Computed values

We ran DFT (LDA) on SrPd$_2$Al [Pmmn, no. 59] and found that its density of states within about 0.2 eV of the Fermi level is 0.371 states/eV per atom. We ran rigid-ion Morse (force field) on rutile stannic oxide [P4$_2$/mnm, no. 136] (-1.2% (100) biaxial strain) and found that its energy relative to the unstrained cell is 3.562 meV/atom and its mean in-plane stress, positive in tension is -4.011 GPa. We ran DFT (r2SCAN) on Sr$_4$N$_2$HI [R$\bar{3}$m, no. 166] (remark: doubtful) and found that its hole mass (harmonic mean over directions) is 3.868 m_e. We ran DFT (PBEsol) on MgCd$_3$Te$_4$ [R3m, no. 160] and found that its volume is 34 Å³ per atom.